First-principles data

Task: estimate the r2SCAN+rVV10 result for the band of the bend of OH bonded to two Hf (the 2nd highest in wavenumber of 4 such; one mode per cell) at the reacting site after the step O-H* + Si(nPr)Cl3 → O-Si(nPr)Cl2* + HCl on OH-covered monoclinic HfO2(-111) (2.3 terminal OH nm⁻², 2.3 bridging OH nm⁻²) (1.3 nm² cell) (remark: such values missed their lab check in r2SCAN+rVV10; the product may have lower forms).
Answer: harmonic normal-mode frequency 994 cm-1 and harmonic wavenumber with deuterium substituted for hydrogen 723 cm-1

Task: estimate the r²SCAN result for vacancy-assisted La migration in hexagonal Os [P63/mmc, no. 194] (on Os's site, paired with a vacancy of Os) (remark: this method missed its lab check on differences between solutes; may not be converged with the cell's size).
Answer: E_a for diffusion, equilibrium c_v 4.63 eV and E_a for diffusion at constant c_v 1.36 eV

Q: What does binary-encounter-Bethe (BEB) theory on G0W0 levels//ωB97X-D3(BJ) give for gaseous OsO3F (name: fluorotrioxoosmium) (remark: not checked against measurements)?
A: The maximum total electron-impact ionization cross section is 9.98 Å² and the peak position of the electron-impact ionization cross section is 100 eV.

Task: estimate the r2SCAN on r2SCAN+rVV10 geometries result for an unsupported 6-cation-layer Hf0.5Zr0.5O2 (-111) slab cleaved from the monoclinic P21/c phase (Hf and Zr in alternate planes, with 2 H2O taken up on each face, doped with 2 La for Hf and 1 O vacancy per 44 Å² cell, dopants in the middle layers) (remark: not checked against measurements; sensitive to the arrangement of H; its sign can depend on which middle layer the dopants took).
Answer: doping-induced shift in the vacuum-level offset (high-E_vac side minus low-E_vac side, as assigned before doping) -0.32 eV

Task: estimate the r2SCAN ΔSCF result for an O atom (neighbours Ga at 1.86 Å (which has 4 O), Ga at 1.86 Å (4 O), Ga at 1.90 Å (4 O)) in amorphous Ga-Zn oxide (Ga:Zn = 5:1) (defect-free, quenched sample 7) (remark: not checked against measurements; a learned potential made the glass).
Answer: core-electron binding energy shift ΔCEBE of O 1s from the O mean in the defect-free film 0.18 eV

Q: What does HSE06 on r2SCAN geometries give for an In atom (bonded to 5 O; to 4 O without the defect; 3.42 Å from the defect) at an O vacancy holding two H (charge 0; as two H on metals; the missing O was bonded to 3 In; nearest metals In at 1.8 Å, In at 2.3 Å, In at 2.4 Å, In at 3.1 Å and In at 3.3 Å) in amorphous InZnO_x (In/Zn = 5/1) (remark: such values missed their lab check, which had only other elements; a learned potential made the glass)?
A: The ¹¹⁵In NMR quadrupolar coupling parameter C_Q is -262 MHz.

Task: estimate the PBEsol on HSE06 geometries result for the W–La complex (WHf–LaHf) in ZrHfO4 [Pc, no. 7] (polar orthorhombic phase, Hf and Zr in alternate (001) planes, charge -2, spin 3/2, about C1 symmetry, nucleus: Zr with 7 O at 2.05 to 2.31 Å, 3.46 Å from the atom with the most spin).
Answer: spin density integrated over the atom's Voronoi cell 0.023 electrons

Q: What does DD-PBE0 on HSE06 geometries give for B on Si's site next to P on Si's site in Si2N2O [Cmc21] (charge -1, spin 1/2, about C1 symmetry, nucleus: Si with 1 O at 1.63 Å and 3 N at 1.71 to 1.74 Å, 3.16 Å from the atom with the most spin) (remark: this charge is never the stable one; the isotropic part lacks core polarization)?
A: The A_iso(²⁹Si) is -58.8 MHz and the ²⁹Si anisotropic HFCC A_aniso (A∥ = A_iso + 2A_aniso) is -3.56 MHz.

Task: estimate the LAK on r2SCAN geometries result for an O atom (bonded to 3 Ga at 1.85 to 1.95 Å) (the 3rd highest in coupling of 3 such) in a-Ga2O3 (defect-free, quenched sample 6) (remark: such values missed their lab check; a learned potential made the glass).
Answer: ¹⁷O quadrupolar coupling constant C_Q 2.08 MHz

Task: estimate the PBEsol on HSE06 geometries result for the Li–N complex (Li(i)–N(O)) in zincite (ZnO) (charge +1, spin 1/2, about Cs symmetry, nucleus: Zn with 3 O at 1.91 to 2.08 Å, 1 N at 1.96 Å and 1 Li at 2.38 Å, 1.96 Å from the atom with the most spin, mean of 2 alike).
Answer: ⁶⁷Zn quadrupolar coupling constant C_Q 25.6 MHz and spin density integrated over the atom's Voronoi cell 0.012 electrons

Task: estimate the r²SCAN result for an O vacancy near the interface of amorphous Al2O3 on β-Ga2O3(-201) (5.0 Å into the amorphous Al2O3 from interface 1, total charge +2, reaction: H in the O vacancy + H on a nearby anion → the vacancy + H2) (remark: one path at one site in one model; not checked against measurements).
Answer: E_TS − E_IS 0.30 eV, reverse barrier 1.35 eV and reaction energy -1.05 eV

Task: estimate the r2SCAN+rVV10//rev-vdW-DF2 result for cyclo-CH2CH2CH2CH2CH2_ads at the Rh(100) surface (remark: the same calculation in rev-vdW-DF2 missed its lab check).
Answer: adsorbate binding energy (negative = attractive) -0.84 eV and formation energy with CH4(g) and H2(g) as reference states 3.08 eV

Task: estimate the rev-vdW-DF2//r2SCAN+rVV10 result for the reaction 1/2 H2(g) → H(surface) on Au(100) slab, initially bare, with H surface coverage of 23.8 atoms per square nanometre (1.34 nm² cell) (remark: r2SCAN+rVV10 missed its lab check; a rebuilt layer, which a real surface needn't reach).
Answer: avg. reaction energy, zero to current coverage 0.30 eV and coverage-averaged reaction energy, 17.8 nm⁻² → this coverage 0.50 eV

Task: estimate the PBEsol ΔSCF on r2SCAN+rVV10 geometries result for an N atom (bonded to H, C and N) of intact adsorbed 1,2,4-triazole on SiO2 (amorphous, 4.1 surface F per nm²) (coverage 0.69 per nm²) (remark: its lab check passed, but had no case like this; one small patch, and a learned potential made the glass; the surface is metastable, as it has a lower form).
Answer: binding energy E_b of the nitrogen 1s level with respect to the vacuum level of the surface without adsorbates (calibrated to one measured line) 408.50 eV

Q: What does r²SCAN give for B substituting for Si at the coincidence interface of C54 TiSi2(001) with bcc Ta(110) (substituting on the most compressed Si site, one solute atom per 1.18 nm², matched at 6:15 surface cells, rotated by 10.7°, Ta strained by 1.6% and 0.2%, with a the shortest axis and c the longest) (remark: not checked against measurements; an idealized interface, with no sites tried inside the Ta; may depend strongly on the coverage)?
A: The E_seg relative to a substitutional site in bulk TiSi2 (negative if bound) is -1.73 eV.

Task: estimate the PBEsol on HSE06 geometries result for the Hf–Cl complex (HfAl–ClO) in α-Al2O3 [R-3c, no. 167] (charge +1, spin 1/2, about C1 symmetry, nucleus: Al with 6 O at 1.81 to 1.99 Å, 3.19 Å from the atom with the most spin) (remark: the isotropic part lacks core polarization).
Answer: isotropic component of the aluminum-27 hyperfine interaction 15.6 MHz and ²⁷Al dipolar hyperfine coupling b (A_∥ = a_iso + 2b) 0.73 MHz

Task: estimate the r2SCAN+rVV10 result for Zn-Ti co-doped wurtzite AlN with 8.33% Zn and 8.33% Ti on the cation sites ((0001) film at -2% biaxial strain, one quasi-random Al40Zn4Ti4N48 cell, uniform polarization reversal through the layered hexagonal structure) (remark: this method missed its lab check; real films switch at far lower fields).
Answer: forward intrinsic coercive field (maximum-slope estimate from the switching path) 40.6 MV/cm and homogeneous-switching coercive field from the path's steepest slope, backward 40.4 MV/cm

Task: estimate the r²SCAN result for carbon substituting for oxygen together with added hydrogen near the amorphous HfO2/amorphous In3GaZn2O8 interface (0.5 Å into the amorphous In3GaZn2O8 from interface 1) (remark: one site in one model; one charge is only metastable; the glass itself may hold the carrier; the passivant doesn't stay bonded at the defect; the defect moves or rebonds away from this site; includes a wider rearrangement of the stack; the same calculation in HSE06 missed its lab check).
Answer: (+7/+5) charge transition level above the VBM of amorphous In3GaZn2O8 1.82 eV and (+7/+3) charge transition level above the VBM of amorphous In3GaZn2O8 1.53 eV

Q: What does HSE give for interstitial H in amorphous In-Ga-Sn oxide (In:Ga:Sn = 1:1:1) (Fermi level at the conduction band minimum, against ½H2) (remark: a learned potential made the glass; not checked against measurements; some of its traps are shallow in r2SCAN, and may ionise in a larger cell)?
A: The σ of the defect formation energy E^f over all sampled sites for q = -1 is 0.39 eV.

Q: What does harmonic transition-state theory on RPBE//rev-vdW-DF2 give for the reaction HCOOH* → HCOO* + H* on Ru(0001) precovered with 1.3 dmpd per nm² (1.59 nm² cell, dmpd: 2,4-dimethylpentadienyl)?
A: The lg(k_fwd/s⁻¹) at 200 °C is 11.9, the lg(k_fwd/s⁻¹) at 300 °C is 12.2, the lg(k_fwd/s⁻¹) at 400 °C is 12.4 and the log10(k_rev/s⁻¹) at 300 °C, per site at unit coverages is 4.1.

Task: estimate the LAK on r2SCAN geometries result for Zn2SnO4 (P4122) with H on 1.56% of the O sites (7.7×10²⁰ cm⁻³) (periodic array of neutral dopants, site beside 3 Zn and 1 Sn, at the undoped r2SCAN lattice, site symmetry 1, no spin-orbit coupling) (remark: not checked against measurements).
Answer: Fermi energy above the conduction band edge for jellium doping of the pure host to the same electron density 0.947 eV

Task: estimate the B3LYP-D4/C-PCM result for the cleavage of Ge-O in Ge(OH)3-OH by aqueous H2O2 with retention of its O-O bond (3 further explicit waters, etchant at 1 mol/L, associative path) (remark: this method missed its lab check).
Answer: ΔG(lower → upper point) at T = 25 °C using the barrier-determining pair from ωB97M-V 46.6 kJ/mol

Q: What does ωB97M-V/SMD//B3LYP-D4 give for H3O⁺-mediated Al–Sb bond hydrolysis in AlCl2(H2O)–SbH2 (AlSb cluster model) in aqueous solution (3 further explicit waters, etchant at 1 mol/L, hydrolysis) (remark: this method missed its lab check; the metal has fewer neighbors than in many solids, so may react far more easily than its film; the metal may hold too few waters; ωB97M-V's barriers on metals are below measured ones)?
A: The activation free energy at 25 °C (largest rise from the reactants or any earlier minimum) is 39.9 kJ/mol and the log₁₀(k_TST/s⁻¹) per bond (25 °C, [etchant] = 1 M) is 5.8.

Task: estimate the B3LYP-D4/C-PCM result for the second saddle point on the aqueous acid-hydrolysis pathway of the Si-N bond in Si(OH)3-NHSiH3, a Si3N4 cluster model, with H3O⁺ (6 further explicit waters, etchant at 1 mol/L, associative path; at this point: Si-N breaks and H transfer).
Answer: length of the Si–N bond to the leaving group 2.522 angstrom and magnitude of the imaginary wavenumber 86 cm-1

Q: What does GGA-PBEsol give for the band of the Ga-O stretch of O bonded to Ga and Mo (mixed with the Mo-O stretch of O bonded to Ga and Mo; one mode per cell) at the reacting site before the step O-MoO2Cl* + H2O → O-MoO2(OH)* + HCl (earlier: MoO2Cl2 binds at O-H and loses Cl as HCl) on amorphous InGaZnO4 with 6.9 OH/nm² (1.2 nm² cell) (remark: one small patch, and a learned potential made the glass)?
A: The ⟨d⟩ of the stretching bonds is 1.835 angstrom.

Q: What does r²SCAN give for Al3Sc [Pm-3m] (L12 structure, under a constant hydrostatic pressure of 8 GPa, in tension along [100], other stresses relaxed, stress and strain counted from the hydrostatic state) (remark: past the first instability in r2SCAN)?
A: The transverse strain along [010] at 47.5% tensile strain is -5.5 %.

Q: What does r²SCAN give for an O atom (bonded to 4 Zn; 2.79 Å from the defect) at an O vacancy (charge +2; the missing O was bonded to 1 Ga and 3 Zn; nearest metals Ga at 2.1 Å, Zn at 2.3 Å, Zn at 2.4 Å, Zn at 2.5 Å and Zn at 3.2 Å) in amorphous GaZnO_x (Ga/Zn = 1/2) (remark: such values missed their lab check; a learned potential made the glass)?
A: The ¹⁷O quadrupolar coupling constant C_Q is -1.88 MHz and the EFG asymmetry parameter η is 0.34.

Task: estimate the rev-vdW-DF2 result for the reaction Si3H8* + Cl* → SiH3SiH2SiH2* + HCl* on Si-terminated IrSi(011) (axes b < a < c) precovered with 7.6 Cl per nm² (1.57 nm² cell) (remark: this method missed its lab check on clean surfaces' barriers; the layer rearranges into a higher form than its reference, and a lower one may exist).
Answer: activation energy relative to the separately adsorbed reactants 1.42 eV

Q: What does TASK give for an N vacancy near the interface of Al2SiO5 on GaN(0001) (3.5 Å into the GaN from interface 2, the N face, (000-1), of GaN against Al2SiO5, at a site bonded to 4 Ga) (remark: one site in one model; the same calculation in HSE06 missed its lab check)?
A: The effective Hubbard correlation energy U of the defect at charge 0 is -0.30 eV.

Q: What does HSE give for the vacancy–Sr complex (VO–SrZr) in monoclinic ZrO2 [P21/c, no. 14] (charge +1, spin 1/2, on the O site with 3 Zr at a mean 2.09 Å, about C1 symmetry, nucleus: Zr with 7 O at 2.02 to 2.38 Å, 2.34 Å from the atom with the most spin) (remark: this charge is never the stable one; the isotropic part lacks core polarization)?
A: The axial hyperfine parameter b of ⁹¹Zr (defined by A∥ = a + 2b) is -0.93 MHz.

Q: What does LAK on r2SCAN geometries give for an O atom (bonded to 3 In and 1 Zn at 2.12 to 2.20 Å) in amorphous indium gallium zinc oxide with an atomic ratio of In:Ga:Zn = 5:1:6 (defect-free, quenched sample 5) (remark: such values missed their lab check; a learned potential made the glass)?
A: The ¹⁷O quadrupolar coupling constant C_Q is 3.88 MHz.

Q: What does r²SCAN give for an O atom (bonded to 1 In, 1 Ga and 1 Zn; to 1 In, 1 Ga and 2 Zn without the defect; 3.29 Å from the defect) at an O vacancy holding one H (charge +1; as H on metal; the missing O was bonded to 3 In; nearest metals In at 2.1 Å, In at 2.3 Å, In at 2.5 Å, In at 3.1 Å and In at 3.2 Å) in amorphous In-Ga-Zn oxide (In:Ga:Zn = 4:1:1) (remark: not checked against measurements; a learned potential made the glass; without the cell's charged background, about 0.2 eV higher per unit of positive charge; with the core hole its sign may differ)?
A: The initial-state O 1s core-level binding energy shift relative to the O average in the defect-free film is 0.40 eV and the O 1s binding energy shift in the initial-state approximation, relative to the same atom without the defect is -0.29 eV.